Compound; Symmetry; Functional; Computed absorption onset relative to the band gap [eV]; Direct-transition absorption onset at α = 10 × 10⁴ cm⁻¹ [eV]; Direct-transition absorption coefficient α(589 nm) [per μm]; Ideal solar cell efficiency for a 0.5 μm thick absorber with direct absorption only [%]
C₁₆H₁₃ClOS; Cc; r2SCAN+rVV10 shifted to the HSE06 gap; 0.24; 2.86; 0.00; 8.1